Simulation summary

crystal & space group & functional & formation energy [eV/atom] \\
\hline
trigonal Rb$_{2}$Ga$_{2}$As$_{2}$O$_{7}$ & P$\bar{3}$m1 & r2SCAN & -1.84 \\